First-principles data

DFT-HSE06 run on orthorhombic K2HfS3 (space group Cmcm, No. 63) finished: theoretical lowest direct bandgap = 2.70 eV, theoretical SOC-corrected band gap = 2.70 eV, theoretical minimum direct band gap with spin-orbit coupling = 2.70 eV